Simulation summary

According to PBEsol+DMFT, Co3Al2B2 (Cmmm) has a largest local d moment surviving at long times in the paramagnet of 0.191 μ_B, a max. instantaneous d moment of 1.380 μ_B and a quasiparticle mass enhancement 1/Z of 1.346.
At the PBEsol+DMFT level, P substituting for O (next to 3 Sn) in Mn2Sn3O8 (C2/m) (1 in 16) shows a largest local d moment surviving at long times in the paramagnet of 4.859 μ_B and a max. instantaneous d moment of 4.873 μ_B.
At the PBEsol+DMFT level, CuCoCr4S8 (F-43m) shows a largest local d moment surviving at long times in the paramagnet of 3.013 μ_B and a max. instantaneous d moment of 3.268 μ_B.
According to PBEsol+DMFT, the (001) surface of Ti4C2O (C2/m) (4.6 Å film) has a largest local d moment surviving at long times in the paramagnet of 0.139 μ_B, a max. instantaneous d moment of 1.542 μ_B and a quasiparticle mass enhancement 1/Z of 1.184.
According to PBEsol+DMFT, neutral Va_C in V2Ta3CN4 (P-6m2) (supercell of 40 atoms) has a largest local d moment surviving at long times in the paramagnet of 0.203 μ_B and a max. instantaneous d moment of 1.763 μ_B.
At the PBEsol+DMFT level, the (100) face of Cu2AgNi (I4/mmm) (7.5 Å thick layer) shows a largest local d moment surviving at long times in the paramagnet of 0.523 μ_B, a max. instantaneous d moment of 0.985 μ_B and a quasiparticle mass enhancement 1/Z of 2.089.
At the PBEsol+DMFT level, the (001) face of Fe4ScAs2 (P42/mnm) (9.3 Å thick layer) shows a largest local d moment surviving at long times in the paramagnet of 2.104 μ_B and a max. instantaneous d moment of 2.483 μ_B.
According to PBEsol+DMFT, Pd4W (I4/m) has a largest local d moment surviving at long times in the paramagnet of 0.017 μ_B, a max. instantaneous d moment of 0.769 μ_B and a quasiparticle mass enhancement 1/Z of 1.028.
At the PBEsol+DMFT level, NiTeO2 (R-3m) shows a largest local d moment surviving at long times in the paramagnet of 1.850 μ_B and a max. instantaneous d moment of 1.893 μ_B.
According to PBEsol+DMFT, Ag_Fe in fcc Fe (Fm-3m) (substituted fraction x = 1/27) has a largest local d moment surviving at long times in the paramagnet of 1.776 μ_B and a max. instantaneous d moment of 2.402 μ_B.
At the PBEsol+DMFT level, the (010) face of VTaGe (Pnma) (3.4 Å thick layer) shows a largest local d moment surviving at long times in the paramagnet of 0.315 μ_B, a max. instantaneous d moment of 1.909 μ_B and a quasiparticle mass enhancement 1/Z of 1.164.
According to PBEsol+DMFT, a neutral W vacancy (site 3 of 3) in W3VS7Se (P3m1) (36-atom cell) has a largest local d moment surviving at long times in the paramagnet of 0.476 μ_B and a max. instantaneous d moment of 1.815 μ_B.
According to PBEsol+DMFT, Ni6La8CO15 (C2/m) has a largest local d moment surviving at long times in the paramagnet of 0.686 μ_B and a max. instantaneous d moment of 1.217 μ_B.
According to PBEsol+DMFT, the (11-20) face of CrCsSe2 (R-3m) (5.8 Å thick layer) has a largest local d moment surviving at long times in the paramagnet of 3.376 μ_B and a max. instantaneous d moment of 3.598 μ_B.
At the PBEsol+DMFT level, Sn3Nb4 (I4/mmm) shows a largest local d moment surviving at long times in the paramagnet of 0.124 μ_B, a max. instantaneous d moment of 1.749 μ_B and a quasiparticle mass enhancement 1/Z of 1.114.
At the PBEsol+DMFT level, the (010) face of Co6TaTi5 (Cmmm) (6.3 Å thick layer) shows a largest local d moment surviving at long times in the paramagnet of 0.354 μ_B, a max. instantaneous d moment of 1.654 μ_B and a quasiparticle mass enhancement 1/Z of 1.402.
According to PBEsol+DMFT, a neutral Fe vacancy (site 1 of 4) in Fe15Si (Pm-3m) (32-atom cell) has a largest local d moment surviving at long times in the paramagnet of 2.119 μ_B and a max. instantaneous d moment of 2.503 μ_B.
According to PBEsol+DMFT, neutral As_Cr in Cr3Cu2AsS8 (R-3m) (supercell of 28 atoms) has a largest local d moment surviving at long times in the paramagnet of 2.891 μ_B and a max. instantaneous d moment of 3.163 μ_B.
According to PBEsol+DMFT, AlGa2Mn3 (Cmmm) has a largest local d moment surviving at long times in the paramagnet of 2.728 μ_B and a max. instantaneous d moment of 3.089 μ_B.
According to PBEsol+DMFT, a 2D slab of CrSb3S8 (R-3m) (2 monolayers) has a largest local d moment surviving at long times in the paramagnet of 2.223 μ_B and a max. instantaneous d moment of 2.752 μ_B.
According to PBEsol+DMFT, the (110) face of Ni2ZrMg (Fm-3m) (4.4 Å thick layer) has a largest local d moment surviving at long times in the paramagnet of 0.048 μ_B, a max. instantaneous d moment of 0.985 μ_B and a quasiparticle mass enhancement 1/Z of 1.125.
According to PBEsol+DMFT, PdFe4Hf (F-43m) has a largest local d moment surviving at long times in the paramagnet of 1.579 μ_B and a max. instantaneous d moment of 2.269 μ_B.
According to PBEsol+DMFT, Co substituting for Zn in chalcopyrite ZnSnP2 (I-42d) (25% Co) has a largest local d moment surviving at long times in the paramagnet of 2.585 μ_B and a max. instantaneous d moment of 2.697 μ_B.
According to PBEsol+DMFT, Al_Ni in NiLaO2 (P4/mmm) (substituted fraction x = 1/8) has a largest local d moment surviving at long times in the paramagnet of 0.921 μ_B and a max. instantaneous d moment of 1.144 μ_B.